## cubic Sc2O3 (Ia-3), N on O's site next to a vacancy of O, charge -1, atom: Sc with 1 N at 2.10 Å and 4 O at 2.12 to 2.20 Å, 2.1 Å from the defect
r²SCAN ΔSCF results
remark: such values missed their lab check, which had only other elements
Sc 2p XPS chemical shift vs. the equivalent site in the defect-free crystal: -1.71 eV
Sc 2p BE shift referenced to the mean over Sc sites in the pristine host: -1.74 eV
initial-state term of ΔEB(Sc 2p) (defective minus perfect crystal, same site): -0.76 eV
final-state relaxation contribution to the Sc 2p BE shift from the perfect-lattice value at the same site: -0.95 eV